Compound  System  Method  Result
gas-phase reaction Rh(iPr-amd)(chd) → Rh(chd) + iPr-amd  chd: 1,3-cyclohexadiene, iPr-amd: N,N'-diisopropylacetamidinato  PBE0-D3(BJ)  Rh-N distance to the leaving ligand in the reactant 2.083 Å; total Wiberg-Mayer bond order to the leaving ligand 0.84; Bader charge on the leaving ligand in the reactant -0.45 e; electronic dissociation energy to unrelaxed fragments 458 kJ/mol
the gas-phase reaction RhCp(CO)(NCMe) → RhCp(CO) + MeCN  NCMe: acetonitrile  PBE0-D3(BJ)  Rh-N distance to the leaving ligand in the reactant 1.976 Å; total Wiberg-Mayer bond order to the leaving ligand 0.50; relaxed force constant of the bond that breaks 191 N/m; Bader charge on the leaving ligand in the reactant -0.02 e; electronic dissociation energy to unrelaxed fragments 146 kJ/mol